Simulation summary

Ca2GeO4 (space group Fddd), B substituting for Ge, 1 in 4 by r2SCAN → lattice constant a 6.219 Å, lattice constant b 9.959 Å, lattice constant c 12.17 Å, mean distance from the doped site to its 4 nearest neighbours 1.488 Å, change in volume per atom -3.387 %
SnSi7Ge8 (space group P-4m2, #115), Pb replacing Si (PbSi) (site 3 of 4), 1 in every 14 substituted by r2SCAN → lattice constant a 3.999 Å, lattice constant c 22.69 Å, mean distance from the doped site to its 4 nearest neighbours 2.640 Å, change in volume per atom 2.424 %